First-principles data

Calculations on Pt on Zr's site in amorphous ZrB2 (mean over sites) with RPBE on r²SCAN geometries (remark: not checked against measurements; a learned potential made the glass; some hops end in hardly any well; sites were chosen for an easy hop of the host's atom) yield a barrier to jump into a neighbouring Zr vacancy of 1.08 eV.